Simulation summary

Formula  Space group  Theory  Volume [Å³ per atom]
cubic Hg₃Sb₂  No. 224  DFT (PBE)  33.1